* the reaction WCl6(g) + 7 SiHCl3(g) → WSi2(s) + 5 SiCl4(g) + 7 HCl(g): ωB97M(2) with measured sublimation enthalpies and rev-vdW-DF2's formation energy of the solid (remark: the same calculation in ωB97M-V missed its lab check) Δ_rH(298 K) -0.04 eV
* net deposition reaction MoCl4 (g) + 4 SiH3Cl (g) -> MoSi2 (s) + 2 SiCl4 (g) + 6 H2 (g): CCSD(T) with measured sublimation enthalpies and rev-vdW-DF2's formation energy of the solid Δ_rH(298 K) -5.92 eV
* reaction Ru(CH2CHCHCH2)(CO)3(g) + 11 O3(g) → Ru(s) + 4 CO2(g) + 3 CO(g) + 11 O2(g) + 3 H2O(g): ωB97M(2) with measured sublimation enthalpies (remark: the same calculation in ωB97M-V missed its lab check) Δ_rH(298 K) -42.74 eV
* reaction Ru(acac)3(g) + 2 SiH3Cl(g) → RuSi(s) + 3 CH3CHO(g) + 2 CH3CCH(g) + SiCl2(g) + 3 CO(g) + 7/2 H2(g), acac: acetylacetonate: ωB97M(2) with measured sublimation enthalpies and rev-vdW-DF2's formation energy of the solid (remark: the same calculation in ωB97M-V missed its lab check) Δ_rH(298 K) 6.55 eV
* reaction Co(CH2CHCH2)(CO)3(g) + AlH(CH3)2(g) → CoAl(s) + 5/2 C2H2(g) + 3 CO(g) + 7/2 H2(g): ωB97M(2) with measured sublimation enthalpies and rev-vdW-DF2's formation energy of the solid (remark: the same calculation in ωB97M-V missed its lab check) Δ_rH(298 K) 8.10 eV
* reaction 2 Ni(tmeda)Cl2(g) + 4 SiHCl3(g) → Ni2Si(s) + 2 tmeda(g) + 3 SiCl4(g) + 4 HCl(g), tmeda: tetramethylethylenediamine: ωB97M-V with measured sublimation enthalpies and rev-vdW-DF2's formation energy of the solid (remark: this method missed its lab check) Δ_rH(298 K) 0.67 eV
* conversion of one Mo(CH2CHCHCH2)3(g) with 6 N2H4(g) to Mo(s), releasing 12 HCN(g) and 15 H2(g): ωB97M(2) with measured sublimation enthalpies (remark: the same calculation in ωB97M-V missed its lab check) Δ_rH(298 K) 7.52 eV
* reaction Rh(acac)(CO)2(g) + 1/2 SiH4(g) → Rh(s) + 1/2 SiH3OC(CH3)(CHC(CH3)(O))(g) + 2 CHCOH(g) + 1/2 CO2(g), acac: acetylacetonate: ωB97M-V with measured sublimation enthalpies (remark: this method missed its lab check) Δ_rH(298 K) 4.06 eV
* reaction Nb(CH3)3Cl2(g) + 3 SiH4(g) → NbSi2(s) + SiCl2(g) + 9/2 H2(g) + 3 CH4(g): CCSD(T) with measured sublimation enthalpies and rev-vdW-DF2's formation energy of the solid Δ_rH(298 K) -3.94 eV
* the reaction Ti(CH3CH(CH3)O)4(g) + 2 Al(N(CH3)2)3(g) → TiAl2(s) + 4 CH3CHCH2(g) + 2 CH3NCH2(g) + 4 HCN(g) + 4 CO(g) + 13 H2(g): ωB97M-V with measured sublimation enthalpies and rev-vdW-DF2's formation energy of the solid (remark: this method missed its lab check) Δ_rH(298 K) 21.41 eV
* reaction Ti(C6H6)2(g) + 1/2 [Al(N(CH3)2)3]2(g) + 33/2 H2(g) → TiAl(s) + 3 CH3NCH2(g) + 12 CH4(g): ωB97M(2) with measured sublimation enthalpies and rev-vdW-DF2's formation energy of the solid (remark: the same calculation in ωB97M-V missed its lab check) Δ_rH(298 K) -7.18 eV
* reaction 5 Mo(N(CH3)2)4(g) + 3 SiH4(g) → Mo5Si3(s) + 16 HN(CH3)2(g) + 4 CH3NCH2(g): ωB97M-V with measured sublimation enthalpies and rev-vdW-DF2's formation energy of the solid (remark: this method missed its lab check) Δ_rH(298 K) -11.42 eV
* reaction 3 Ir(EtCp)(cod)(g) + 5/2 Si2H6(g) → Ir3Si5(s) + 3 cyclo[C(CHCH3)CHCHCHCH](g) + 3 CHCCCH(g) + 6 C2H2(g) + 18 H2(g), cod: 1,5-cyclooctadiene: CCSD(T) with measured sublimation enthalpies and rev-vdW-DF2's formation energy of the solid Δ_rH(298 K) 23.66 eV
* the reaction NiCp2(g) + 3 SiH2I2(g) → NiSi2(s) + 2 CpH(g) + SiI2(g) + 4 HI(g): CCSD(T) with measured sublimation enthalpies and rev-vdW-DF2's formation energy of the solid Δ_rH(298 K) 2.27 eV
* reaction TaBr5(g) + 9 SiH3Cl(g) → TaSi2(s) + 5/2 SiBr2(g) + 9/2 SiCl2(g) + 27/2 H2(g): ωB97M-V with measured sublimation enthalpies and rev-vdW-DF2's formation energy of the solid (remark: this method missed its lab check) Δ_rH(298 K) 7.30 eV
* reaction 2 Al(CH3CH(CH2)CH3)3(g) + IrCp(CO)2(g) → IrAl(s) + AlCp(g) + 6 CH3C(CH2)CH3(g) + 2 CO(g) + 3 H2(g): CCSD(T) with measured sublimation enthalpies and rev-vdW-DF2's formation energy of the solid Δ_rH(298 K) 3.62 eV